Computed values

[RPBE-D3//r2SCAN+rVV10] HfCl4 on an a-InGaZnO4 surface with an OH density of 6.9 nm⁻², coverage 0.86 × 10¹⁴ cm⁻², molecular state (remark: not checked against measurements; one small patch, and a learned potential made the glass; the surface is metastable, as it has a lower form; a bond of the surface opens): electronic adsorption energy ΔE_ads, exothermic negative = -2.42 eV
[r2SCAN+rVV10//rev-vdW-DF2] AlH3(N(CH3)3) adsorbed on Al-terminated θ-CuAl2(001) precovered with 21.9 Cu per nm², 1.46 nm² surface supercell (remark: the same calculation in rev-vdW-DF2 missed its lab check on clean surfaces; the surface itself rearranges; the layer rearranges into a lower form than its reference; an adsorbed state may be short-lived; it may split as it lands; the layer has a lower arrangement that the search missed; the layer is metastable): adsorbate binding energy (negative = attractive) = -3.08 eV, shift in adsorption energy vs. the clean surface (positive if weaker) = -1.08 eV
[rev-vdW-DF2] CH3OH* on F-precovered Mo(110), 10.7 F nm⁻², 1.12 nm² surface supercell (remark: this method missed its lab check on clean surfaces; the layer rearranges into a lower form than its reference): adsorbate binding energy (negative = attractive) = -1.02 eV, shift in adsorption energy vs. the clean surface (positive if weaker) = -0.18 eV
[RPBE-D3//r2SCAN+rVV10] GeH4 adsorbed on β-Si3N4(0001) with 6.0 F and 6.0 NH per nm², coverage 0.67 per nm², intact (remark: not checked against measurements): electronic adsorption energy ΔE_ads, exothermic negative = -0.26 eV
[r2SCAN+rVV10] Co(CO)3(NO) on the bare rhodium (111) surface, coverage 1.01 × 10¹⁴ cm⁻², molecular state (remark: this method missed its lab check; at best metastable, as a reacted form is lower in r2SCAN+rVV10): electronic adsorption energy ΔE_ads, exothermic negative = -3.66 eV
[HSE06-D3//r2SCAN+rVV10] hexafluorobutadiene adsorbed on bare Si(100), with buckled dimers (p(2×2)), coverage 0.85 × 10¹⁴ cm⁻², molecular state (remark: the same calculation in r2SCAN+rVV10 missed its lab check): electronic adsorption energy ΔE_ads, exothermic negative = -3.12 eV
[ωB97M-V//r2SCAN+rVV10] SiMe2(NMe2)2 adsorbed on bare rutile SnO2(110), coverage 0.78 × 10¹⁴ cm⁻², molecular state (remark: not checked against measurements; depends on the slab's thickness; at best metastable, as a reacted form is lower in r2SCAN+rVV10): electronic adsorption energy ΔE_ads, exothermic negative = -2.57 eV
[r2SCAN+rVV10] GaMe3 adsorbed on amorphous HfO2 with 6.7 OH per nm², coverage 0.84 per nm², intact (remark: not checked against measurements; one small patch, and a learned potential made the glass): electronic adsorption energy ΔE_ads, exothermic negative = -1.17 eV
[rev-vdW-DF2//r2SCAN+rVV10] O2 adsorbed on hydroxylated wurtzite ZnO(10-10), with 3.0 terminal OH, 3.0 bridging OH and 3.0 H2O per nm², coverage 0.75 per nm², intact (remark: not checked against measurements): electronic adsorption energy ΔE_ads, exothermic negative = -0.12 eV
[r2SCAN+rVV10] butanal adsorbed on amorphous SiO2 with 4.1 F per nm², coverage 0.69 × 10¹⁴ cm⁻², molecular state (remark: not checked against measurements; one small patch, and a learned potential made the glass; the surface is metastable, as it has a lower form; at best metastable, as a reacted form is lower in r2SCAN+rVV10): electronic adsorption energy ΔE_ads, exothermic negative = -0.68 eV
[r2SCAN+rVV10] acetylacetone (enol) adsorbed on bare CoSi2(111), ending in a Si-Co-Si trilayer, coverage 0.91 × 10¹⁴ cm⁻², molecular state (remark: not checked against measurements): electronic adsorption energy ΔE_ads, exothermic negative = -1.26 eV
[r2SCAN+rVV10] XeF2/monolayer WSe2, freestanding, coverage 0.66 × 10¹⁴ cm⁻², molecular state (remark: not checked against measurements): electronic adsorption energy ΔE_ads, exothermic negative = -0.28 eV
[ωB97M-V//r2SCAN+rVV10] SiMe4 adsorbed on a free monolayer of MoS2, with one top S in 16 missing, coverage 0.72 × 10¹⁴ cm⁻², molecular state (remark: not checked against measurements): electronic adsorption energy ΔE_ads, exothermic negative = -0.51 eV
[RPBE-D3//r2SCAN+rVV10] GaMe3 adsorbed on hydroxylated α-Al2O3(0001), with 15.3 bridging OH per nm², coverage 0.73 × 10¹⁴ cm⁻², molecular state (remark: not checked against measurements): electronic adsorption energy ΔE_ads, exothermic negative = -1.00 eV
[r2SCAN+rVV10//rev-vdW-DF2] CH3CCH adsorbed on Ru(10-15) (remark: the same calculation in rev-vdW-DF2 missed its lab check): adsorbate binding energy (negative = attractive) = -3.56 eV, ΔEf [CH4(g)/H2(g) reference] = 1.75 eV
[optB88-vdW//rev-vdW-DF2] Ir(EtCp)(cod) adsorbed on Ir(111) precovered with 1.2 (EtCp) per nm², 1.61 nm² cell, cod: 1,5-cyclooctadiene (remark: the same calculation in rev-vdW-DF2 missed its lab check on clean surfaces): adsorbate binding energy (negative = attractive) = -1.64 eV